First-principles data

crystal; space group; theory; remark; magnetic moment per atom [μB per atom]
EuI3; Cmcm; r2SCAN+rVV10; the magnetic order is undecided; 1.54
MgCd₂ZnSe₄; No. 82; DFT (r2SCAN); -; 0.00
double perovskite LiLa₂TaO₆; -; HSEsol; -; 0.00
K₂PtC₂; No. 164; r2SCAN+rVV10; -; 0.00
Ho₄Zr₃O₁₂; No. 2; r2SCAN+rVV10; 4f moments left out; 0.00
YOs2Si2; I4/mmm; DFT (r2SCAN); -; 0.00
Co2Ta9S6; P-62m; r2SCAN+rVV10; -; 0.00
ErIn(BO₃)₂; No. 148; DFT (r2SCAN); 4f moments left out; 0.00
YCo₃Ga₂; No. 191; DFT (r2SCAN); -; 0.00
Na24Er7SbBr48; P-1; r2SCAN+rVV10; 4f moments left out; 0.00
C14 Ta₂Ni₃Si; -; DFT (r2SCAN); -; 0.48
Sr₂PdGa; No. 160; r2SCAN+rVV10; -; 0.00
La₁₇Sc₆SbO₃₆; No. 1; hybrid DFT (HSE06); -; 0.00
GeSi₇; No. 215; r2SCANh; -; 0.00
TiGe₂; No. 180; DFT (r2SCAN); -; 0.00
Sr₆Bi₃O₂; No. 139; r2SCAN+rVV10; -; 0.00
Ti₃TaC₂; No. 166; r2SCAN+rVV10; -; 0.00
SrYO; C2/m; r2SCAN+rVV10; -; 0.00
Pd₂Ag₂Al; No. 139; DFT (PBEsol); -; 0.00
USbSe₄; No. 12; DFT (r2SCAN); -; 0.00
double perovskite Ba₂CaMoO₆; -; hybrid DFT (HSE06); -; 0.00
LuBiO4; P4/nbm; hybrid DFT (HSE06); -; 0.00
LiMg₃Ga₈; No. 156; DFT (r2SCAN); -; 0.00
NaNi₂Al₉; No. 191; DFT (r2SCAN); -; 0.00
RbBC4N4; I41/a; r2SCAN+rVV10; -; 0.00
MnFeTi2O6; P1; DFT (r2SCAN); -; 0.00
SrMg₇Zn₄O₁₂; No. 156; r2SCANh; -; 0.00
CdZn₇Se₈; No. 216; hybrid DFT (HSE06); -; 0.00
CsZnI₃; No. 36; r2SCAN+rVV10; -; 0.00
InGa₁₇O₁₈(AsO₄)₆; No. 1; r2SCANh; -; 0.00
Sr6MgHf(BO3)6; R-3; DFT (r2SCAN); -; 0.00
SmPdGa; No. 62; DFT (r2SCAN); 4f moments left out; 0.00